Calculated properties

Task: estimate the DFT-HSE06 result for the Nb-Pt-Ag compound NbPtAg4 (space group F-43m).
Answer: ΔEf 0.4 eV per atom